Simulation summary

We ran a mean-field microkinetic model on rev-vdW-DF2 (worse than guessing on published processes) on an ABC thermal ALD cycle for Ru on Ru(0001) (A = Ru(tmm)(CO)3, B = O2, C = NH3) (doses: 10 Pa for 2 s then 100 Pa for 10 s then 100 Pa for 10 s, with 5 s purges, tmm: trimethylenemethane) (remark: this model missed its lab check; the model has no sink for the precursor's carbon, so any that stays limits growth; self-limited growth; the precursor alone deposits more if its residues can form a compound) and found that its net growth per cycle of ruthenium at a deposition temperature of 400 °C is 5.4 atoms/nm².